r2SCAN+D3(BJ) run on In2AlGaO6 in R3 finished: E_form = -2.23 eV atom⁻¹
PBE+D3(BJ) run on alpha-TiBr3, nanosheet, 1 layer finished: mean nearest-neighbor separation = 2.573 Å, vertical height h between the lowest and highest atoms = 3.024 Å, a-axis lattice constant = 6.317 Å
rev-vdW-DF2 run on SiMoN2H4 in Amm2, orthorhombic finished: a-axis lattice constant = 6.042 Å, b-axis length = 9.110 Å, unit-cell parameter c = 3.176 Å, crystallographic density Dx = 2.965 g/cc, mean nearest-neighbor separation = 1.641 Å, avg. interlayer spacing = 4.555 Å
MACE-MPA-0 (machine-learned potential) run on Pd6Rb3KTe8 in C2, monoclinic finished: cell volume per atom = 31.7 Å^3/atom
PBE run on HfZrO4 in P21/m finished: cell volume per atom = 11.4 Å^3/atom
HSE06 run on (001) orthorhombic TiCaO3 surface, 10.7 Å film finished: calculated minimum direct band gap = 4.312 eV [experiment: bulk TiCaO3 (orthorhombic perovskite, Pnma): smallest direct gap = 3.5 eV (Gamma-Gamma, approximate)]
PBE run on NbTiSi4 in C2, monoclinic, Hf_Ti, 1 in 5 (remark: doubtful: it includes the strain energy of another functional's geometry) finished: substitutional energy = 0.19 eV
PBEsol run on AlGa2P3 in P3m1, trigonal, Cd_Ga (site 3 of 4), 1 in 12 finished: a-axis lattice constant = 3.867 Å, unit-cell parameter c = 18.93 Å, average of the 4 shortest interatomic distances from the doping site = 2.492 Å, volume change per atom = 1.013 %
r2SCAN run on Ta2Ti2Si3Ge in Pm, monoclinic finished: N(E) within ~0.4 eV of EF = 0.522 states/eV per atom
HSE06 run on Li2SnN2 in P-3m1, neutral Sn vacancy, 45-atom cell finished: calculated max. energy gap near EF = 1.426 eV, calculated electronic gap between occupied and empty levels = 0.000 eV, net spin magnetic moment per cell = 4 μ_B, maximum spin magnetic moment on a single atom = 0.434 μ_B
MEAM (force field) run on (001) fcc Pt surface, 9.9 Å film finished: E_surf = 2.27 J/m2 [experiment: Pt (Fm-3m): mean surface energy = 2.28 J/m² (polycrystal)]
PBE run on (11-20) CrCuS2 surface in R3m, rhombohedral, 3.5 Å film finished: E_surf = 0.40 J/m2